Ag2GeS3 (Cc), +1% biaxial strain in the (010) plane by PBEsol (remark: without LO-TO splitting) => top zone-centre optical mode 396 1/cm
tetragonal NaCuAsO4 (I-4, tetragonal) by PBEsol (remark: without LO-TO splitting) => top zone-centre optical mode 765 1/cm